| Formula | Functional | Result |
|---|---|---|
| AlxGa1−xSb (x = 0.9375)/InAs interface grown on GaSb(001) | HSE06 with spin–orbit coupling | electron barrier from Al0.9375Ga0.0625Sb into InAs -1.387 eV; hole barrier from Al0.9375Ga0.0625Sb into InAs 0.226 eV; calculated E_g(Al0.9375Ga0.0625Sb) 1.423 eV; calculated E_g(InAs) 0.263 eV |
| ZnxCd1−xS (x = 0.0625)/HgxMg1−xS (x = 0.375) interface grown on InP(001) | HSE06 with spin–orbit coupling | electron barrier from Zn0.0625Cd0.9375S into Hg0.375Mg0.625S 0.110 eV; hole barrier from Zn0.0625Cd0.9375S into Hg0.375Mg0.625S 0.061 eV; calculated E_g(Zn0.0625Cd0.9375S) 2.104 eV; calculated E_g(Hg0.375Mg0.625S) 2.276 eV |